Relaxed structures from a DFT study of the Ga vacancy at the As core of the perfect 60° dislocation in GaAs (F-43m)

They can include metastable forms and reference structures, such as a clean host or a free molecule. Learned potentials proposed many of the starting structures, and made any amorphous part.

The defect in the dipole's cell (As288Ga287, charge -3), relaxed in r2SCAN:
575
Lattice="18.9511 -19.7375 -0.8986 22.6495 19.7375 0.508 0 0 16.0337" pbc="T T T"
As 24.819 -0.428 -0.225
As 23.01 -3.707 0.016
Ga 18.317 -2.88 0.001
Ga 25.313 -2.866 0.018
Ga 23.18 -6.173 0.144
As 16.083 -3.754 0.084
As 20.684 -16.877 0.201
Ga 23.092 -16.067 0.165
As 23.217 -13.583 0.229
Ga 25.581 -12.779 0.243
As 25.615 -10.276 0.234
Ga 20.94 -9.462 0.222
As 20.875 -6.997 0.165
As 27.955 -6.91 0.21
Ga 16.262 -6.19 0.224
As 30.33 -3.425 0.191
Ga 16.144 -16.039 0.265
As 16.29 -13.583 0.325
Ga 18.601 -12.75 0.262
As 18.633 -10.291 0.266
Ga 27.956 -9.433 0.273
Ga 30.295 -5.983 0.274
Ga 14.072 -9.47 0.384
As 14.005 -7.051 0.386
Ga 11.621 -3.012 0.428
As 11.103 -0.659 0.425
As 11.787 -10.281 0.508
Ga 32.869 -2.731 0.495
Ga 9.463 -6.32 0.611
As 7.159 -7.042 0.72
As 9.426 -3.941 0.703
As 40.427 -0.444 0.663
As 33.5 -0.312 0.738
Ga 35.916 0.45 0.693
Ga 5.189 -2.855 0.844
As 36.473 2.871 0.836
As 5.742 -0.453 1.03
Ga 8.228 0.27 0.954
Ga 1.217 0.424 1.029
Ga 32.144 3.975 1.007
Ga 34.452 7.053 0.959
As 8.849 2.735 1.137
As 29.906 3.115 1.142
As 32.137 6.362 1.059
As 11.32 6.004 1.246
Ga 27.563 7.083 1.24
Ga 29.817 10.295 1.162
Ga 11.34 3.432 1.251
Ga 13.643 6.921 1.322
As 13.655 9.45 1.275
As 27.524 9.499 1.256
Ga 15.995 10.274 1.348
Ga 22.971 10.285 1.35
Ga 25.335 13.594 1.334
Ga 25.44 3.748 1.413
As 18.401 6.152 1.407
As 25.314 6.192 1.353
Ga 20.704 6.983 1.403
As 20.667 9.445 1.376
As 23.027 12.737 1.379
As 16.057 12.764 1.355
Ga 18.417 13.559 1.397
As 25.509 16.037 1.412
As 14.446 -0.548 1.541
As 16.245 2.829 1.459
As 23.207 2.863 1.504
Ga 18.539 3.683 1.491
As 18.611 16.022 1.46
Ga 20.989 16.862 1.466
Ga 16.663 0.376 1.681
Ga 23.61 0.424 1.735
As 21.357 -0.44 1.753
As 28.271 -0.349 1.776
As 19.511 -3.72 2.027
Ga 21.784 -2.881 1.99
As 26.597 -3.65 2.067
Ga 14.919 -2.923 2.077
Ga 28.941 -2.764 2.124
Ga 30.268 0.91 2.068
Ga 19.574 -16.038 2.211
Ga 22.068 -12.755 2.234
As 22.104 -10.281 2.229
Ga 24.433 -9.459 2.227
As 17.419 -7.016 2.228
As 24.388 -6.978 2.165
Ga 19.697 -6.175 2.162
Ga 26.712 -6.132 2.19
As 17.222 -16.888 2.255
As 19.73 -13.574 2.26
Ga 15.195 -12.727 2.344
As 29.119 -10.315 2.296
Ga 17.492 -9.462 2.276
As 31.47 -6.881 2.308
As 15.204 -10.293 2.373
Ga 12.869 -6.259 2.417
As 12.74 -3.855 2.403
Ga 10.64 -9.501 2.533
Ga 33.846 -6.118 2.454
As 34.005 -3.632 2.506
As 10.605 -7.105 2.585
Ga 36.443 -2.86 2.569
As 36.966 -0.43 2.686
Ga 39.358 0.417 2.673
Ga 6.08 -6.192 2.75
As 6.161 -3.767 2.844
Ga 8.469 -3.073 2.78
Ga 32.57 0.736 2.785
Ga 35.474 3.794 2.861
As 35.549 6.216 2.941
As 2.284 -0.423 3.034
Ga 4.691 0.412 3.032
As 33.179 3.089 2.979
As 9.063 -0.707 3.089
As 5.238 2.849 3.098
Ga 7.692 3.604 3.127
Ga 31.002 7.124 3.087
As 30.968 9.522 3.143
Ga 28.762 3.91 3.164
As 7.773 6.107 3.165
As 28.721 6.316 3.226
Ga 10.147 6.883 3.23
As 12.662 2.696 3.301
As 24.113 9.46 3.347
Ga 12.483 10.32 3.258
Ga 26.396 10.315 3.277
As 26.428 12.746 3.325
Ga 13.128 0.215 3.419
As 26.597 2.92 3.422
Ga 14.974 3.623 3.42
As 14.873 6.118 3.352
As 21.881 6.162 3.412
Ga 17.196 6.962 3.397
Ga 24.159 7.012 3.361
As 17.175 9.444 3.361
Ga 19.502 10.265 3.379
As 19.567 12.73 3.397
Ga 21.9 13.566 3.392
Ga 24.442 16.887 3.429
As 19.761 2.857 3.521
Ga 22.031 3.706 3.493
As 22.096 16.021 3.457
As 17.899 -0.449 3.732
Ga 20.152 0.409 3.72
Ga 27.038 0.504 3.727
As 24.818 -0.428 3.783
As 23.009 -3.708 4.024
Ga 18.326 -2.884 4.013
Ga 25.312 -2.865 4.026
As 16.092 -3.756 4.1
As 20.672 -16.871 4.215
Ga 23.067 -16.049 4.214
As 23.21 -13.573 4.245
As 25.613 -10.279 4.244
Ga 20.94 -9.464 4.233
As 20.876 -6.999 4.174
As 27.954 -6.916 4.217
Ga 16.266 -6.193 4.234
Ga 23.179 -6.173 4.153
As 30.328 -3.428 4.199
Ga 16.146 -16.039 4.274
As 16.29 -13.583 4.334
Ga 18.601 -12.75 4.273
Ga 25.576 -12.78 4.268
As 18.632 -10.292 4.276
Ga 27.955 -9.441 4.282
Ga 30.293 -5.988 4.281
Ga 14.075 -9.476 4.396
As 14.01 -7.058 4.404
Ga 11.638 -3.022 4.433
As 11.134 -0.65 4.424
As 11.787 -10.28 4.515
Ga 32.867 -2.733 4.503
Ga 9.475 -6.36 4.627
As 7.161 -7.047 4.731
As 9.46 -3.984 4.747
As 40.429 -0.441 4.667
As 33.498 -0.313 4.746
Ga 35.913 0.45 4.701
As 36.475 2.871 4.844
Ga 5.18 -2.861 4.88
Ga 1.216 0.429 5.045
Ga 32.144 3.975 5.015
Ga 34.452 7.053 4.966
As 5.71 -0.445 5.07
Ga 8.148 0.314 5.086
As 32.138 6.362 5.066
As 8.834 2.737 5.158
As 29.906 3.115 5.15
Ga 27.564 7.081 5.248
Ga 29.818 10.289 5.171
Ga 11.357 3.428 5.277
As 11.316 5.996 5.261
Ga 13.645 6.915 5.335
As 13.653 9.445 5.283
As 27.524 9.498 5.265
Ga 25.334 13.592 5.347
Ga 25.442 3.748 5.421
As 18.4 6.151 5.415
As 25.314 6.192 5.361
Ga 20.704 6.983 5.411
As 20.666 9.445 5.384
Ga 15.994 10.271 5.356
Ga 22.971 10.284 5.359
As 23.026 12.738 5.388
As 16.057 12.762 5.362
Ga 18.418 13.558 5.404
As 25.503 16.039 5.425
As 16.246 2.83 5.472
As 23.208 2.863 5.513
Ga 18.543 3.682 5.5
As 18.614 16.022 5.465
Ga 20.995 16.862 5.47
As 14.437 -0.547 5.565
Ga 16.661 0.378 5.686
Ga 23.614 0.424 5.745
As 21.362 -0.44 5.765
As 28.271 -0.35 5.784
As 19.515 -3.721 6.04
Ga 21.788 -2.882 6
As 26.597 -3.65 6.074
Ga 14.922 -2.927 6.089
Ga 28.941 -2.764 6.131
Ga 30.268 0.91 6.078
Ga 19.572 -16.038 6.235
As 22.104 -10.281 6.241
Ga 24.432 -9.458 6.239
As 17.421 -7.016 6.24
As 24.388 -6.977 6.173
Ga 19.699 -6.176 6.171
Ga 26.712 -6.132 6.197
As 17.221 -16.888 6.266
As 19.729 -13.574 6.272
Ga 22.068 -12.755 6.258
As 29.118 -10.317 6.304
Ga 17.492 -9.463 6.287
As 31.47 -6.882 6.316
Ga 15.195 -12.73 6.354
As 15.205 -10.296 6.385
Ga 12.867 -6.254 6.427
As 12.738 -3.845 6.425
Ga 10.644 -9.509 6.546
Ga 33.846 -6.119 6.461
As 34.006 -3.632 6.513
As 10.61 -7.115 6.608
Ga 36.445 -2.86 6.575
As 36.967 -0.43 6.692
Ga 39.359 0.417 6.681
Ga 6.078 -6.199 6.762
Ga 8.465 -3.093 6.802
Ga 32.57 0.737 6.794
As 6.155 -3.776 6.867
Ga 35.474 3.795 6.868
As 35.548 6.217 6.95
As 2.271 -0.424 7.048
As 33.179 3.09 6.987
As 9.026 -0.728 7.132
Ga 4.669 0.412 7.093
As 5.235 2.845 7.122
Ga 31.002 7.122 7.095
Ga 7.695 3.589 7.185
Ga 28.762 3.909 7.173
As 7.772 6.098 7.182
As 28.722 6.314 7.234
As 30.969 9.519 7.152
As 12.662 2.696 7.327
Ga 10.145 6.88 7.251
Ga 12.483 10.319 7.267
Ga 26.395 10.312 7.286
As 26.425 12.742 7.336
As 26.597 2.919 7.431
Ga 14.973 3.625 7.433
As 14.873 6.12 7.365
As 21.88 6.162 7.42
Ga 17.196 6.963 7.406
Ga 24.158 7.011 7.369
As 17.174 9.444 7.37
As 24.112 9.458 7.356
Ga 19.502 10.264 7.388
As 19.565 12.73 7.405
Ga 21.897 13.565 7.402
Ga 24.434 16.885 7.448
Ga 13.125 0.214 7.455
As 19.761 2.858 7.53
Ga 22.031 3.705 7.501
As 22.09 16.02 7.465
As 17.893 -0.447 7.739
Ga 20.148 0.409 7.726
Ga 27.039 0.503 7.736
As 24.82 -0.429 7.793
As 23.011 -3.708 8.034
Ga 18.325 -2.882 8.022
Ga 25.314 -2.866 8.035
As 16.09 -3.751 8.114
As 20.68 -16.876 8.23
Ga 20.94 -9.462 8.243
As 20.876 -6.998 8.184
As 27.955 -6.911 8.223
Ga 16.264 -6.19 8.244
Ga 23.18 -6.173 8.162
As 30.33 -3.425 8.206
Ga 23.089 -16.066 8.26
Ga 16.144 -16.04 8.285
As 16.29 -13.584 8.344
As 23.217 -13.583 8.261
Ga 18.601 -12.751 8.286
Ga 25.582 -12.783 8.29
As 18.633 -10.292 8.286
As 25.615 -10.279 8.251
Ga 27.955 -9.435 8.289
Ga 30.295 -5.984 8.288
Ga 14.074 -9.473 8.405
As 14.009 -7.054 8.414
As 11.113 -0.636 8.446
As 11.788 -10.282 8.529
Ga 11.619 -3.012 8.456
Ga 32.87 -2.732 8.511
Ga 9.47 -6.346 8.641
As 7.16 -7.05 8.742
As 40.423 -0.443 8.675
Ga 35.917 0.45 8.709
As 9.445 -3.973 8.78
As 33.501 -0.312 8.753
Ga 5.172 -2.864 8.913
As 36.473 2.872 8.853
Ga 32.144 3.976 9.024
Ga 34.452 7.052 8.977
As 5.704 -0.46 9.09
Ga 1.209 0.427 9.067
As 32.137 6.363 9.076
Ga 8.194 0.215 9.222
As 8.845 2.696 9.185
As 29.906 3.116 9.159
Ga 29.817 10.288 9.179
Ga 11.336 3.426 9.298
As 11.317 5.999 9.274
Ga 13.642 6.919 9.347
Ga 27.563 7.08 9.256
As 13.654 9.448 9.292
As 27.524 9.496 9.273
Ga 25.441 3.747 9.429
As 18.402 6.153 9.423
As 25.313 6.19 9.37
Ga 20.704 6.983 9.419
As 20.665 9.444 9.392
Ga 15.995 10.273 9.365
Ga 22.969 10.282 9.368
As 23.022 12.735 9.396
As 16.057 12.763 9.37
Ga 18.417 13.558 9.413
Ga 25.329 13.59 9.359
As 25.495 16.032 9.436
As 16.246 2.836 9.483
As 23.207 2.863 9.522
Ga 18.541 3.684 9.508
As 18.61 16.022 9.472
Ga 20.989 16.861 9.48
As 14.428 -0.531 9.59
Ga 16.656 0.383 9.695
As 21.358 -0.44 9.773
As 28.272 -0.349 9.793
Ga 23.611 0.424 9.753
As 19.513 -3.719 10.048
Ga 21.786 -2.881 10.008
As 26.599 -3.65 10.083
Ga 14.907 -2.916 10.098
Ga 28.943 -2.764 10.14
Ga 30.269 0.911 10.086
Ga 19.572 -16.042 10.243
As 22.105 -10.28 10.248
Ga 24.434 -9.458 10.246
As 17.42 -7.015 10.249
As 24.39 -6.977 10.181
Ga 19.698 -6.174 10.18
Ga 26.714 -6.132 10.205
As 17.22 -16.889 10.275
As 19.731 -13.577 10.281
Ga 22.07 -12.754 10.264
As 29.122 -10.302 10.309
Ga 17.491 -9.461 10.295
As 31.473 -6.873 10.323
Ga 15.194 -12.728 10.363
As 15.204 -10.294 10.394
Ga 12.862 -6.246 10.435
As 12.73 -3.839 10.439
Ga 33.849 -6.114 10.47
As 34.008 -3.629 10.522
Ga 10.64 -9.501 10.557
As 10.606 -7.108 10.62
Ga 36.447 -2.858 10.585
As 36.969 -0.429 10.702
Ga 39.361 0.416 10.693
Ga 6.072 -6.189 10.768
Ga 8.439 -2.968 10.804
Ga 32.572 0.736 10.802
As 6.151 -3.784 10.889
Ga 35.474 3.793 10.878
As 33.179 3.09 10.996
As 35.548 6.216 10.96
As 2.273 -0.432 11.054
As 5.283 2.808 11.14
Ga 31.001 7.125 11.105
Ga 4.697 0.356 11.158
Ga 28.762 3.911 11.182
As 7.786 6.088 11.188
As 28.721 6.316 11.244
As 30.967 9.523 11.163
Ga 7.786 3.559 11.268
Ga 10.146 6.899 11.26
Ga 12.486 10.33 11.274
Ga 26.391 10.31 11.294
As 26.423 12.736 11.343
As 8.731 -0.637 11.426
Ga 13.044 0.231 11.447
As 12.647 2.726 11.352
As 26.597 2.92 11.44
Ga 14.957 3.629 11.438
As 14.876 6.127 11.373
As 21.878 6.16 11.429
Ga 17.196 6.966 11.413
Ga 24.156 7.009 11.378
As 17.176 9.447 11.378
As 24.109 9.454 11.364
Ga 19.502 10.265 11.396
As 19.564 12.73 11.414
Ga 21.895 13.564 11.41
As 19.758 2.858 11.539
Ga 22.028 3.704 11.51
As 22.084 16.017 11.472
Ga 24.425 16.885 11.457
As 17.889 -0.446 11.747
Ga 20.144 0.41 11.735
Ga 27.038 0.504 11.744
As 24.819 -0.428 11.8
As 23.011 -3.707 12.042
Ga 18.319 -2.88 12.029
Ga 25.314 -2.866 12.043
As 16.084 -3.749 12.119
As 20.684 -16.881 12.233
Ga 23.096 -16.069 12.229
Ga 20.94 -9.461 12.249
As 20.876 -6.997 12.191
As 27.956 -6.91 12.234
Ga 23.18 -6.172 12.17
As 30.331 -3.424 12.216
Ga 16.143 -16.04 12.292
As 23.221 -13.583 12.261
Ga 18.601 -12.75 12.291
Ga 25.588 -12.78 12.279
As 18.633 -10.291 12.293
As 25.616 -10.277 12.258
Ga 27.957 -9.434 12.297
Ga 16.261 -6.187 12.251
Ga 30.295 -5.983 12.298
As 16.29 -13.584 12.352
Ga 14.072 -9.471 12.413
As 14.006 -7.052 12.42
Ga 11.574 -2.963 12.439
As 11.01 -0.611 12.402
As 11.786 -10.28 12.537
Ga 32.871 -2.731 12.52
Ga 9.461 -6.322 12.647
As 7.158 -7.044 12.749
As 40.428 -0.442 12.687
Ga 35.916 0.448 12.718
As 9.415 -3.953 12.765
As 33.501 -0.312 12.762
Ga 5.096 -2.823 12.894
As 36.472 2.87 12.862
Ga 32.144 3.976 13.032
Ga 34.451 7.054 12.986
As 5.859 -0.543 13.054
Ga 1.219 0.418 13.071
As 32.137 6.363 13.085
As 8.958 2.562 13.188
As 29.906 3.116 13.168
Ga 29.814 10.296 13.19
Ga 11.265 3.509 13.285
As 11.348 6.057 13.277
Ga 27.562 7.082 13.266
As 13.667 9.474 13.3
As 27.523 9.498 13.282
Ga 25.44 3.748 13.438
As 18.397 6.15 13.432
As 25.313 6.191 13.378
Ga 13.657 6.954 13.352
Ga 20.699 6.979 13.428
As 20.66 9.439 13.401
Ga 16.003 10.288 13.373
Ga 22.964 10.275 13.376
As 23.013 12.723 13.405
As 16.063 12.775 13.379
Ga 18.421 13.564 13.422
Ga 25.316 13.573 13.364
As 25.464 16.003 13.443
As 16.237 2.833 13.487
As 23.206 2.863 13.53
Ga 18.533 3.681 13.517
As 18.615 16.026 13.483
Ga 20.994 16.864 13.491
As 14.411 -0.538 13.571
Ga 16.635 0.379 13.696
As 21.358 -0.44 13.78
As 28.271 -0.349 13.801
Ga 23.61 0.424 13.761
Ga 21.784 -2.881 14.016
As 19.512 -3.718 14.055
As 26.598 -3.649 14.092
Ga 14.896 -2.914 14.1
Ga 28.942 -2.764 14.149
Ga 30.268 0.911 14.094
Ga 19.573 -16.041 14.24
As 24.389 -6.976 14.19
Ga 19.697 -6.173 14.187
Ga 26.713 -6.131 14.214
As 17.221 -16.889 14.282
As 19.732 -13.576 14.286
Ga 22.071 -12.754 14.261
As 22.105 -10.28 14.255
As 29.123 -10.3 14.323
Ga 17.491 -9.461 14.301
Ga 24.434 -9.458 14.251
As 17.419 -7.015 14.254
As 31.473 -6.872 14.334
Ga 15.194 -12.728 14.37
As 15.205 -10.294 14.4
Ga 12.856 -6.237 14.437
As 12.711 -3.831 14.414
Ga 33.849 -6.113 14.48
As 34.008 -3.628 14.532
Ga 10.638 -9.498 14.563
As 10.602 -7.104 14.619
Ga 36.447 -2.858 14.595
As 36.969 -0.429 14.712
Ga 39.361 0.416 14.701
Ga 6.092 -6.158 14.776
As 6.185 -3.74 14.846
Ga 8.474 -2.881 14.793
Ga 32.571 0.736 14.811
As 9.196 -0.514 14.908
Ga 35.474 3.793 14.886
Ga 4.729 0.357 14.985
As 33.179 3.09 15.004
As 35.548 6.215 14.967
As 2.287 -0.436 15.065
As 5.29 2.813 15.11
Ga 7.785 3.583 15.073
Ga 31.001 7.125 15.113
Ga 28.761 3.91 15.19
As 7.786 6.101 15.188
As 30.966 9.522 15.17
As 12.647 2.716 15.308
As 28.721 6.316 15.252
Ga 10.148 6.903 15.253
Ga 12.487 10.331 15.284
Ga 26.399 10.322 15.303
As 26.439 12.753 15.349
As 26.597 2.92 15.448
Ga 14.953 3.622 15.447
As 14.875 6.123 15.377
As 21.88 6.162 15.437
Ga 17.194 6.964 15.423
Ga 24.158 7.014 15.387
As 17.175 9.446 15.386
As 24.115 9.461 15.372
Ga 19.501 10.264 15.406
As 19.564 12.729 15.424
Ga 21.894 13.563 15.42
Ga 13.079 0.224 15.452
As 19.758 2.858 15.546
Ga 22.029 3.705 15.518
As 22.085 16.016 15.487
Ga 24.425 16.886 15.46
As 17.887 -0.447 15.749
Ga 20.142 0.409 15.741
Ga 27.038 0.504 15.753
